{"compound": "isolated neutral Ti–Ba atom pair", "system": "lowest electronic state found, classical scattering by the repulsive part of the potential, by centre-of-mass energy", "method": "scalar-relativistic PBE0", "remark": "not checked against measurements", "σ_MT(E = 100 eV) [Å²]": 4.73, "σ_MT(E = 300 eV) [Å²]": 2.89, "σ_MT(E = 1000 eV) [Å²]": 1.48, "σ_MT(E = 3000 eV) [Å²]": 0.765}
{"compound": "an isolated pair of neutral Co and Tl atoms", "system": "lowest electronic state found, classical scattering by the repulsive part of the potential, by centre-of-mass energy", "method": "scalar-relativistic PBE0", "remark": "not checked against measurements", "σ_MT(E = 100 eV) [Å²]": 4.72, "σ_MT(E = 300 eV) [Å²]": 2.97, "σ_MT(E = 1000 eV) [Å²]": 1.65, "σ_MT(E = 3000 eV) [Å²]": 0.921}